Computed values

* ordered Sn0.5Si0.5O2 [P2], neutral O-site vacancy (site 4 of 6), supercell size: 36 atoms: GGA-PBE calculated widest gap near the Fermi level 2.969 eV, calculated gap between filled and empty levels 2.969 eV
* HfGeTe4 [Cmc21], (110) surface, 7.7 Å film: GGA-PBE mean distance to the nearest neighbour 2.730 Å, distance between the film's outermost nuclei 7.629 Å, shortest distance between two atoms 2.580 Å